Simulation summary

| Compound | Symmetry | Case | Theory | Computed direct gap E_g,dir [eV] |
|---|---|---|---|---|
| SnSi₂CGe₂ | #44 | (100)-oriented surface, film 3.6 angstroms in thickness | LDA | 1.102 |
| In₂GaP₃ | #44 | (100)-oriented surface, film 8.1 angstroms in thickness | RPBE | 1.506 |